DFT results

[HSE06 hybrid DFT] La₃Pd₄ (R3̄), neutral O interstitial (Oᵢ), 28-atom supercell, Pd-rich conditions (remark: doubtful: it includes the strain energy of another functional's geometry): E_form = -3.56 eV
[HSE06 hybrid DFT] Ca₄PAsBr₂ (P2/m), neutral antisite Br on the P sublattice (BrP), relative to the pure elements, supercell of 32 atoms (remark: doubtful: it includes the strain energy of another functional's geometry): E_form = 1.13 eV
[SevenNet-0 (machine-learned potential)] Mn2Cr3AlSe8 (R-3m), neutral Mn-on-Cr antisite, 28-atom cell, from the pure elements: E_form = 0.45 eV
[HSE06 hybrid DFT] BaSr₂Cu (R3m), neutral Cu monovacancy (VCu), relative to the pure elements, supercell of 28 atoms (remark: doubtful: it includes the strain energy of another functional's geometry): E_form = -0.29 eV